Simulation summary

DFT-PBE gives PbSnSeTe [P4/mmm] (uniaxially strained by +3% along [100]) an energy relative to the unstrained cell of 4.271 meV/atom and a uniaxial stress, positive in tension of 1.497 GPa.

MACE-MPA-0 (machine-learned potential) predicts that the lanthanum yttrium aluminum oxide LaYAl₂O₆ [R32] (-3% isotropic strain within the (10-10) plane) (remark: doubtful: the cells may differ in a second way, such as a distortion that only some of them made, so their differences needn't come from the stated change) has an energy relative to the unstrained cell of 25.34 meV/atom.

MACE-MPA-0 (machine-learned potential) predicts that the hafnium titanium iridium silicide HfTi₂IrSi₄ [Pm] (+1.5% isotropic strain within the (001) plane) has an energy relative to the unstrained cell of 3.689 meV/atom and a mean in-plane stress, positive in tension of 2.569 GPa.

BKS (force field) gives beta-quartz SiO₂ (-0.8% isotropic strain within the (0001) plane) an energy relative to the unstrained cell of 0.869 meV/atom and a mean in-plane stress, positive in tension of -1.260 GPa.

DFT-PBE gives BaSrTi2O6 [Pm] (-3% uniaxial strain along [100]) an energy relative to the unstrained cell of 2.487 meV/atom and a uniaxial stress, positive in tension of -2.893 GPa.

MACE-MPA-0+D3(BJ) (machine-learned potential) predicts that the scandium indium yttrium nitride ScInYN₃ [P-3m1] (-0.75% isotropic strain within the (0001) plane) has an energy relative to the unstrained cell of 1.827 meV/atom and a mean in-plane stress, positive in tension of -3.071 GPa.

rigid-ion Morse (force field) predicts that Sn₂GeSiO₈ [Cmmm] (uniaxially strained by +1.2% along [001]) has an energy relative to the unstrained cell of 1.548 meV/atom and a uniaxial stress, positive in tension of 3.975 GPa.

DFT-PBEsol gives Pb2TiVS6 [Pmm2] (+1.6% biaxial strain in the (001) plane) (remark: doubtful: it includes the strain energy of another functional's geometry) an energy relative to the unstrained cell of 1.505 meV/atom.

GFN1-xTB (tight binding) predicts that α-Si₃N₄ (+1% isotropic strain within the (0001) plane) has an energy relative to the unstrained cell of 2.478 meV/atom and a mean in-plane stress, positive in tension of 3.483 GPa.

PET-OMAD-S (machine-learned potential) predicts that NASICON-type CaTi₄P₆O₂₄ (uniaxially strained by +2.25% along [0001]) has an energy relative to the unstrained cell of 2.032 meV/atom and a uniaxial stress, positive in tension of 2.216 GPa.

DFT-PBE gives Fe2RhCo [Cmcm] (+3% biaxial strain in the (001) plane) (remark: doubtful) an energy relative to the unstrained cell of 20.97 meV/atom.

PET-OMat-S (machine-learned potential) predicts that intermetallic WMoAl₁₀ [P312] (+4.5% shear deformation between [11-20] and [1-100]) has an energy relative to the unstrained cell of 8.815 meV/atom and a shear stress of 4.147 GPa.

rigid-ion Morse (force field) predicts that ZrO2 [P42/nmc] (-2% biaxial strain in the (110) plane) (remark: doubtful) has an energy relative to the unstrained cell of 21.56 meV/atom and a mean in-plane stress, positive in tension of -16.22 GPa.

DFT (LDA) predicts that the zinc cadmium selenide ZnCd₃Se₄ [I-42m] (uniaxially strained by -1.6% along [110]) has an energy relative to the unstrained cell of 0.658 meV/atom and a uniaxial stress, positive in tension of -0.605 GPa.

GFN1-xTB (tight binding) gives wurtzite BeSe [P6₃mc] (-1.5% isotropic strain within the (0001) plane) an energy relative to the unstrained cell of 5.709 meV/atom and a mean in-plane stress, positive in tension of -3.687 GPa.

PET-OMat-S (machine-learned potential) predicts that the platinum palladium silicide PtPdSi₂ [Pmc2₁] (+1% isotropic strain within the (001) plane) has an energy relative to the unstrained cell of 2.073 meV/atom and a mean in-plane stress, positive in tension of 2.059 GPa.

EAM (force field) predicts that intermetallic CoCuAl₂ [R3m] (+3% equibiaxial strain in (10-10), other strain components zero) has an energy relative to the unstrained cell of 16.41 meV/atom and a mean in-plane stress, positive in tension of 5.940 GPa.

MACE-MPA-0 (machine-learned potential) predicts that the strontium aluminum titanium oxide SrAl₂TiO₆ [Imm2] (-3% equibiaxial strain in (010), other strain components zero) has an energy relative to the unstrained cell of 26.09 meV/atom and a mean in-plane stress, positive in tension of -14.47 GPa.

DFT-PBEsol predicts that B2 NiAl (+1.5% isotropic strain within the (001) plane) (remark: doubtful) has an energy relative to the unstrained cell of 2.095 meV/atom.

MEAM (force field) predicts that hcp Ti (-2.4% equibiaxial strain in (10-10), other strain components zero) has an energy relative to the unstrained cell of 17.06 meV/atom and a mean in-plane stress, positive in tension of -6.834 GPa.

PET-OMAD-S (machine-learned potential) gives the zinc tin oxide ZnSnO₃ [R3c] (uniaxially strained by +1.5% along [0001]) an energy relative to the unstrained cell of 1.361 meV/atom and a uniaxial stress, positive in tension of 2.571 GPa.

MACE-MPA-0 (machine-learned potential) gives Rb₂TeCl₃Br₃ [R3m] (uniaxially strained by +3% along [11-20]) an energy relative to the unstrained cell of -1.552 meV/atom and a uniaxial stress, positive in tension of 0.383 GPa.

MACE-MPA-0 (machine-learned potential) predicts that Sn₄S₃Se [Cmmm] (+2.25% isotropic strain within the (001) plane) has an energy relative to the unstrained cell of 6.444 meV/atom and a mean in-plane stress, positive in tension of 1.770 GPa.

PET-OMAD-S (machine-learned potential) predicts that SnGe4SSe4 [C2/m] (+1.5% biaxial strain in the (001) plane, other dimensions held) has an energy relative to the unstrained cell of 4.334 meV/atom and a mean in-plane stress, positive in tension of 2.037 GPa.